DFT results

| crystal | space group | method | R at λ = 450 nm [%] | R at λ = 550 nm [%] | R at λ = 633 nm [%] | R at λ = 650 nm [%] |
|---|---|---|---|---|---|---|
| Pt12Sn3Bi | P4/mmm, no. 123 | r2SCAN meta-GGA | 62 | 60 | 62 | 61 |
| Pd2ZnAl3 | P4/mmm, no. 123 | r2SCAN meta-GGA | 67 | 66 | 64 | 63 |
| Mg2Rh2As | P4/mbm, no. 127 | r2SCAN meta-GGA | 48 | 48 | 53 | 53 |
| BiSnSe3 | P2_1/m, no. 11 | r2SCAN+rVV10 | 45 | 39 | 37 | 37 |
| inverse perovskite Ti3AlN | - | r2SCAN meta-GGA | 53 | 55 | 47 | 45 |
| Sc4SiC2Bi | P-6m2, no. 187 | r2SCAN meta-GGA | 46 | 50 | 53 | 54 |
| C8H4Cl2S8 | C2/m, no. 12 | r2SCAN+rVV10 | 15 | 11 | 9 | 9 |
| Mg2Rh2Ge | Immm, no. 71 | r2SCAN meta-GGA | 46 | 46 | 51 | 52 |
| V2IrAl | F-43m, no. 216 | r2SCAN meta-GGA | 60 | 55 | 51 | 51 |
| ThPt3Si | I4mm, no. 107 | r2SCAN meta-GGA | 46 | 45 | 41 | 46 |
| NbMoFe4 | F-43m | r2SCAN meta-GGA | 61 | 61 | 60 | 60 |
| Pd8Si2Se | C2/m, no. 12 | r2SCAN meta-GGA | 51 | 54 | 57 | 57 |